First-principles data

Within EAM (force field), the (110) surface of Fe5CoPt4 (Pmmm) (4.3 Å film) is found to have a surface energy of 2.31 J/m².
Within mBEEF, a neutral Fe-on-Ir antisite in Fe3Ir (Fm-3m) (32-atom cell) is found to have a density of states within about 0.4 eV of the Fermi level of 0.616 states/eV per atom, a spin polarisation near the Fermi level of -23.94 %, a net spin moment of the cell of 77 μB and a largest spin moment on one atom of 2.980 μB.
Neutral tantalum on the niobium site (Ta_Nb) in Ca3TaNb3N8 (R-3m) (30-atom supercell, referenced to the pure elements) was studied in MACE-MPA-0 (machine-learned potential), where its formation energy equals -0.56 eV.
Within HSE06 hybrid DFT, neutral molybdenum on the niobium site (Mo_Nb) in NbMo6 (R-3) (35-atom simulation cell) is found to have a density of states within about 0.4 eV of the Fermi level of 0.436 states/eV per atom.
NiAgCu2 (R-3m) was studied in GGA-PBEsol, where its lattice constant a equals 2.629 Å, its lattice constant c equals 25.13 Å, its density equals 9.726 g/cm³, its mean distance to the nearest neighbour equals 2.504 Å and its shortest distance between two atoms equals 2.462 Å.
The (110) surface of Ni3Te2Se4 (C2/m) (t_film = 7.2 Å) was studied in HSE06 hybrid DFT, where its work function equals 5.43 eV.
The (010) surface of YSc2PtGa3Ge2 (Amm2) (17.8 Å film) was studied in r2SCAN meta-GGA, where its work function equals 3.39 eV.
A neutral scandium monovacancy (V_Sc) in ScHfN (P3m1) (27-atom supercell, referenced to the pure elements) was studied in r2SCAN meta-GGA, where its formation energy equals 3.39 eV.